First-principles data

compound & system & method & remark & desorption energy (E$_{des}$) of the gas-phase product [eV] \\
\hline
α-cristobalite SiO2(101) with 2.4 OSiMe3 and 2.4 OH per nm² & etch step (*O)Si(CH3)3 + SF4(g) → (*O)SiF(CH3)2 + CH3(SF3)(g) (SF4 replacing CH3), 1.63 nm² cell & ωB97M-V//r²SCAN+rVV10 & not checked against measurements; a better way to the gas may need less & 0.62 \\